Simulation summary

crystal & space group & system & theory & remark & result \\
\hline
(110) Hf$_{2}$TaNbC$_{4}$ surface & P4/mmm & film 6.8 angstroms in thickness & RPBE & doubtful: it includes the strain energy of another functional's geometry & E$_{surf}$ 1.41 J m-2 \\
Ta2NbWMo2 & Cmm2 & (010) surface, 6.9 Å film & DFT (PBEsol) & - & mean nearest-neighbour distance 2.723 angstrom; z$_{max}$ − z$_{min}$ of the slab's atomic positions 4.618 angstrom; minimum nearest-neighbour distance 2.688 angstrom \\
SnPtS$_{2}$Se$_{2}$ & C2/m & sheet, thickness of 2 layers & HSE06@PBE & - & E$_{vac}$ − E$_{CBM}$ 4.68 eV \\
magnesium monoxide & Fm$\bar{3}$m & neutral Mg-site vacancy, 54-atom simulation cell & DFT-LDA & - & net spin magnetic moment per cell 1.952 μB; maximum site-projected spin moment 0.159 μB \\
YbTlSSe & R3m & neutral Yb-on-Tl antisite defect, pure-element reservoirs, 28-atom supercell & r2SCAN meta-GGA & doubtful: it includes the strain energy of another functional's geometry & defect formation energy -4.13 eV \\
CuCrS2 & R3m & (11-20) surface, 3.5 Å film & DFT (PBEsol) & - & E$_{surf}$ 0.56 J m-2 \\
PtTe & R$\bar{3}$m & neutral Pt-on-Te antisite defect, 28-atom simulation cell & DFT (PBEsol) & - & N(E) within ~0.4 eV of E$_{F}$ 0.484 states/eV per atom \\
Sr$_{7}$Mg & P$\bar{6}$m2 & - & r2SCAN meta-GGA & - & V/N 51.4 Å3/atom \\